Q: What does r²SCAN+rVV10 give for palladium sulfate in C2/c, no. 15?
A: The shear modulus is 21 GPa and the Young's modulus is 52 GPa.

Q: What does r²SCAN+rVV10 give for the (010) surface of SrLa3Te4 in Cmmm?
A: The surface energy is 0.57 J/m².

Task: estimate the HSE06 hybrid DFT result for RbScTe2 in R-3m.
Answer: energy of formation -1.44 eV per atom

Task: estimate the r2SCAN meta-GGA result for hcp zinc.
Answer: bulk modulus 80 GPa
As measured, it has a bulk modulus of 69.4 GPa (hcp, polycrystal, 293 K).